DFT results

pristine CoSi2(111) terminated by a complete Si–Co–Si triple layer, surface Si atom (bonded to 3 Co and Si, and to N of the adsorbate; 0.1 Å above the adsorbate-free surface's top heavy atom) beside reacted SiH2(NEt2)2 (split into C8H21N2Si (on Co and Si) and H (on Co)), areal coverage of 0.91 per square nanometer / r2SCAN on r2SCAN+rVV10 geometries (remark: other products may be lower) / Bader effective charge of silicon in the ground state: 0.87 e / Bader charge of Si with the core hole (hole charge included): 0.00 e
Si0.5Ge0.5(100)-2×1 with 1 ML of H (one on every dimer atom), surface Si atom (bonded to H and 2 Ge, and to Cl of the adsorbate; 0.8 Å above the adsorbate-free surface's top heavy atom) beside reacted ClF3 (split into Cl (on Si) and 3 × F (on Si)), areal coverage of 0.82 per square nanometer / r2SCAN on r2SCAN+rVV10 geometries (remark: one random arrangement of the alloy; other products may be lower) / Bader effective charge of silicon in the ground state: 1.51 e / Bader charge of Si with the core hole (hole charge included): 0.69 e